Computed values

| formula | symmetry | case | theory | remark | result |
|---|---|---|---|---|---|
| nickel monoaluminide (NiAl) | Pm-3m, no. 221 | Rh dopant on an Al site (Rh(Al)) | DFT (PBEsol) | not checked against measurements | ΔE_f relative to the most stable Rh site (Ni-rich limit set by E_f = 0 for a native defect) 0.57 eV; ΔE_f relative to the most stable Rh site (Al-rich limit set by E_f = 0 for a native defect) 2.56 eV; formation energy relative to the most stable Rh site, at the midpoint of the chemical potential range 1.56 eV |
| scandium trialuminide (Al3Sc) | Pm-3m, no. 221 | Rh dopant on an Al site (Rh(Al)) | DFT (PBEsol) | not checked against measurements | ΔE_f relative to the most stable Rh site (Al-rich limit set by E_f = 0 for a native defect) 0.38 eV; ΔE_f relative to the most stable Rh site (Sc-rich limit set by E_f = 0 for a native defect) 0.00 eV; formation energy relative to the most stable Rh site, at the midpoint of the chemical potential range 0.00 eV |